mBEEF gives trihafnium tetranitride (Hf$_{3}$N$_{4}$) (space group Fd$\bar{3}$m) a structural energy difference relative to the I$\bar{4}$3d form of -120.7 meV atom⁻¹.